Computed values

We ran harmonic transition-state theory on r2SCAN+rVV10//rev-vdW-DF2 on the reaction Rh(acac)(CO)2* → Rh(CO)2* + acac* on Rh(111) precovered with 15.9 Zn per nm² (1.57 nm² cell, acac: acetylacetonate) (remark: the same calculation in rev-vdW-DF2 missed its lab check on clean surfaces' barriers; the saddle is mainly another motion than the bond's breaking; the slab's lower magnetic state isn't used; may be too fast, as any rise to the separated fragments isn't counted) and found that its log10 of the forward rate constant in s⁻¹ at 200 °C is 13.0, its log10 of the forward rate constant in s⁻¹ at 300 °C is 13.1, its log10 of the forward rate constant in s⁻¹ at 400 °C is 13.1 and its reactive sticking coefficient at 300 °C (log10) is 0.0.